Simulation summary

Ba2PdTiO6 in Fm-3m was studied in a calculation of effective masses (r²SCAN on HSE06's structure, without spin-orbit coupling), where its average hole effective mass equals 3.719 m_e, its m*_DOS,e equals 3.697 m_e, its electron effective mass in the lightest direction equals 0.38 m_e, its m*_e along the heaviest axis equals 0.38 m_e, its energy separation to the next conduction band at the CBM equals 0.00 eV and its hole density-of-states effective mass equals 13.97 m_e.
Within r²SCAN+U, LiTiO2 in Fddd is found to have a density of 3.95 g/cm³ and an energy relative to the most stable decomposition products of 7 meV per atom. Experimentally, LiTiO2 (Fm-3m) has a density of 3.8 g/cm³ (powder, cubic, disordered Li and Ti).